## SO2 (Aea2), uniaxial [010] strain of +2%
rMGGAC results
calculated band gap: 3.41 eV